{"formula": "the reaction CH* → C* + H* on Si-terminated TiSi(210) (axes b < c < a)", "xc": "harmonic transition-state theory on optB88-vdW//rev-vdW-DF2", "remark": "the same calculation in rev-vdW-DF2 missed its lab check on barriers", "log10 of the forward rate constant in s⁻¹ (200 °C)": -1.9, "log10 of the forward rate constant in s⁻¹ (300 °C)": 0.7, "log10 of the forward rate constant in s⁻¹ (400 °C)": 2.6}
{"formula": "nonpolar orthorhombic Pbcn Hf0.5Zr0.5O2 co-doped with 3.12% Ta on the cation sublattice and 1.56% N on the anion sublattice", "case": "stress-free, Zr16Hf15TaO63N SQS supercell, one configuration", "xc": "r2SCAN+rVV10", "volume per cation site [Å³]": 36.60}
{"formula": "BH2I adsorbed on the Mo (321) facet", "xc": "optB88-vdW//rev-vdW-DF2", "remark": "the same calculation in rev-vdW-DF2 missed its lab check", "adsorption energy (negative if bound) [eV]": -3.18, "formation energy (against BH3(g), HI(g) and H2(g)) [eV]": -3.88}
{"formula": "porous methylated silica glass (SiCOH) containing two CH3 groups per three Si (modeled by Si27C18O45H54)", "case": "reaction Si-CH3 + HF → Si-F + CH4 of one molecule with one Si-CH3 bond, at one 1.84 Å bond picked for a low transition state, with the attacked Si bonded to O at 1.62, O at 1.62, O at 1.63 and C at 1.84 Å, and the leaving C to H at 1.09, H at 1.10, H at 1.10 and Si at 1.84 Å at angles of 110°, 111° and 111° to the bond, at the transition state", "xc": "r2SCAN+rVV10", "remark": "the glass is a bond-switching model", "imaginary wavenumber with the rest of the glass held still [cm-1]": 512, "distance from the attacked Si to the leaving C [Å]": 2.10, "distance from the attacked Si to the molecule's F [Å]": 2.09, "distance from the molecule's F to the transferred H [Å]": 1.31, "distance from the leaving C to the transferred H [Å]": 1.25}
{"formula": "the reaction Si2H6* → SiH3SiH2* + H* on Ir(111) precovered with 3.1 acac per nm²", "case": "1.61 nm² cell, acac: acetylacetonate", "xc": "harmonic transition-state theory on rev-vdW-DF2", "remark": "this method missed its lab check on clean surfaces' barriers; it may split as it lands; the layer has a lower arrangement that the search missed; the barrier may be too high, as the path starts above the reactants' lowest state; the layer rearranges into a higher form than its reference, and a lower one may exist; the search may have missed a lower arrangement of the layer; the saddle is mainly another motion than the bond's breaking", "log10 of the forward rate constant in s⁻¹ (200 °C)": 5.3, "log10 of the forward rate constant in s⁻¹ (300 °C)": 6.3, "log10 of the forward rate constant in s⁻¹ (400 °C)": 7.0}
{"formula": "slab model of the monoclinic ZrO2 (010) surface (P21/c, free-standing, 6 cation layers)", "case": "adsorbate density 1 NH3/27 Å² on each face", "xc": "r2SCAN+rVV10", "remark": "the same calculation in HSE06 missed its lab check; sensitive to the arrangement of H; the k-mesh can miss a band edge", "ionisation energy (from the bulk band edge, mean of both faces) [eV]": 6.67}
{"formula": "threefold-coordinated Si atom with one dangling bond and three Si neighbours, near the interface between Al2O3 and Si(001)", "case": "0.9 Å into the Si from interface 1, the upper (001) face of Si against Al2O3, total charge 0, reaction: Si-H + H2O → Si-OH + H2", "xc": "RPBE", "remark": "one path at one site in one model; a route with other bond changes is lower; not checked against measurements", "energy of the transition state relative to the neutral passivated site alone and H2O in the gas [eV]": 2.33}
{"formula": "bare NiSi (010) substrate (Pnma axes, b < a, c)", "case": "surface Ni atom (bonded to 4 Si, and to Cl of the adsorbate; 0.2 Å above the adsorbate-free surface's top heavy atom) beside intact adsorbed SiH3Cl, 0.89 nm⁻² coverage", "xc": "r2SCAN ΔSCF on r2SCAN+rVV10 geometries", "remark": "its lab check passed, but had no case like this; the thin slab distorts; the surface is metastable, as it has a lower form; partly dissociated, with a bond stretched by over 18%; its calibration, in a metal, may not carry over; at best metastable, as a reacted form is lower", "core-level Ni 2p3/2 binding energy (from the Fermi level, calibrated to one measured line) [eV]": 852.92}
{"formula": "gas-phase reaction Ru(CH2CHCH2)2(cod) → Ru(CH2CHCH2)2 + cod", "case": "cod: 1,5-cyclooctadiene", "xc": "ωB97M-V//PBE0-D3(BJ)", "remark": "not checked against measurements; unsure, as CCSD(T) disagrees; a ground state's spin is unsure", "reaction enthalpy at 298 K [kJ/mol]": 230.5}
{"formula": "gaseous TeF4⁻", "case": "doublet, anion of: tellurium tetrafluoride", "xc": "ωB97X-D3(BJ)", "Te-F distance (center to ligand) [Å]": 2.017, "smallest F-Te-F angle [degrees]": 89, "largest F-Te-F angle [degrees]": 165}
{"formula": "Cu", "case": "rhenium on a lattice site (Re_Cu)", "xc": "DFT (PBEsol)", "remark": "this method missed its lab check", "isotropic principal value of the elastic dipole (positive if it expands the crystal) [eV]": 4.6}
{"formula": "InGaZnO4 in the amorphous phase", "case": "O atom (bonded to 3 In; 3.16 Å from the defect) at an O vacancy (charge +2; the missing O was bonded to 3 In and 1 Ga; nearest metals Ga at 2.2 Å, In at 2.2 Å, In at 2.3 Å, In at 2.6 Å and Ga at 3.4 Å)", "xc": "HSE06 on r2SCAN geometries", "remark": "such values missed their lab check; a learned potential made the glass", "quadrupole coupling C_Q of ¹⁷O [MHz]": 4.44}
{"formula": "Be-doped anatase TiO2 (1 Be substituting for Ti and 1 interstitial Be per 16 formula units)", "case": "most favorable arrangement found, P1 symmetry, no external stress", "xc": "DD-PBE0 on r2SCAN+rVV10 geometries", "remark": "not checked against measurements", "computed band gap [eV]": 3.74}
{"formula": "the gas-phase dissociative ionization e⁻ + Ir(NMe2)3 → Ir(NMe2)2⁺ + NMe2 + 2 e⁻", "xc": "B2GP-PLYP-D3(BJ)//ωB97X-D3(BJ)", "remark": "not checked against measurements; a ground state's spin is unsure", "thermochemical threshold energy at 0 K [eV]": 10.30}
{"formula": "LaB6", "sg": "Pm-3m", "case": "r2SCAN structure", "xc": "PBEsol + Boltzmann transport with a constant mean free path", "remark": "the same calculation in r2SCAN missed its lab check", "apparent carrier density from the size of the mean Hall coefficient at 295 K [×10²² cm⁻³]": 3.63, "Hall mobility at 295 K per nm of mean free path [cm²/(V s)]": 1.05}
{"formula": "a Si dangling bond (backed by three Si) near the interface of SiO2 on Si0.75Ge0.25(001) strained to Si", "case": "0.8 Å into the Si0.75Ge0.25 from interface 2, total charge 0, reaction: Si• + H2 → Si-H + H", "xc": "RPBE", "remark": "one path at one site in one model; the released atom ends up bonded, not free; an end point may not be fully relaxed; the path dips below its end; the same calculation in HSE06 missed its lab check", "energy of the final state relative to the neutral dangling bond alone and H2 in the gas [eV]": 0.75}
{"formula": "amorphous organosilicate dielectric (SiCOH) with a CH2 bridge fraction of 0.25 (model composition Si32C16O48H32)", "case": "reaction Si-O + HF → Si-F + H-O of one molecule with one Si-O bond, one representative site, d(Si–O) = 1.62 Å, ∠Si–O–Si = 144°, attacked Si bound to 4 O, leaving O to 2 Si", "xc": "r2SCAN+rVV10", "remark": "barely checked against measurements; the glass is a bond-switching model; probably about 0.2 eV too low, to judge by coupled cluster on molecules", "transition-state energy (relative to the free gas and the empty glass) [eV]": 0.93, "activation barrier (from the molecule's lowest state beside the bond) [eV]": 1.43}
{"formula": "zincblende Si0.5Ge0.5", "sg": "F-43m", "case": "interstitial iron (Fe_i), an ordered alloy, charge +1, spin 3/2, about C3v symmetry, nucleus: Si with 4 Ge at 2.38 to 2.44 Å and 1 Fe at 2.50 Å, 2.5 Å from the atom with the most spin", "xc": "DD-PBE0 on HSE06 geometries", "remark": "the isotropic part lacks core polarization", "isotropic ²⁹Si hyperfine coupling a [MHz]": 4.27, "axial ²⁹Si hyperfine coupling b (A∥ = a + 2b) [MHz]": 1.03}
{"formula": "clean W(110)", "case": "(cyclopentadienyl)tris(dimethylamido)zirconium adsorbed on a full inhibitor layer of aniline (bound by aniline → C6H6N* + ½ H2; 2.0 per nm²), less one molecule per cell,, in-plane cell area 1.48 nm²", "xc": "r2SCAN+rVV10", "remark": "not checked against measurements", "molecular adsorption energy (negative if bound) [eV]": -1.66}
{"formula": "the gas-phase reaction AsH2Ph → AsH + C6H6", "xc": "ωB97M-V//PBE0-D3(BJ)", "remark": "not checked against measurements; the program warned about an electronic state; the products need a change of spin", "activation enthalpy at 298 K (one step) [kJ/mol]": 184.9, "Gibbs energy of activation at 298 K and 1 bar (one step) [kJ/mol]": 184, "Gibbs energy of activation at 500 K and 1 bar (one step) [kJ/mol]": 184, "Gibbs energy of activation at 700 K and 1 bar (one step) [kJ/mol]": 184}
{"formula": "GaN (wurtzite), Y content 33.3% of cation sites", "case": "film orientation (0001), +3% biaxial strain, Ga32Y16N48 simulation cell, one quasi-random structure", "xc": "r2SCAN+rVV10", "remark": "not checked against measurements", "static permittivity perpendicular to c (at fixed strain)": 12.72, "static permittivity along c (at fixed strain)": 16.81}
{"formula": "gas-phase dissociative electron attachment e⁻ + GeMe3F → GeMe3⁻ + F", "xc": "r2SCAN-D4//ωB97X-D3(BJ)", "remark": "not checked against measurements", "thermochemical threshold energy at 0 K [eV]": 4.56}
{"formula": "fluorine-on-oxygen substitutional defect in amorphous indium-gallium-zinc oxide (In:Ga:Zn molar ratio of 2:1:1)", "case": "first shell of the O site before the defect is introduced: Ga at 1.79 Å, Zn at 1.93 Å, In at 2.08 Å", "xc": "HISS", "remark": "a learned potential made the glass; not checked against measurements; one site in one model", "reaction energy of filling the O vacancy (negative if favourable) (from ½F2, charge 0 when empty and +1 when filled, Fermi level at the conduction band minimum) [eV]": -4.76, "reaction energy of filling the O vacancy (negative if favourable) (from ½F2, charge +2 when empty and +1 when filled, Fermi level at the conduction band minimum) [eV]": -5.72}
{"formula": "amorphous In-Ga oxide (In:Ga = 1:5)", "case": "O atom (bonded to 2 In and 2 Ga; 3.90 Å from the defect) at interstitial H (charge +1; as a hydroxyl; nearest metals In at 2.4 Å, Ga at 2.5 Å, In at 2.6 Å, Ga at 3.0 Å and Ga at 3.4 Å)", "xc": "DFT (r2SCAN)", "remark": "such values missed their lab check; a learned potential made the glass", "quadrupole coupling C_Q of ¹⁷O [MHz]": 2.71, "field-gradient asymmetry η": 0.19}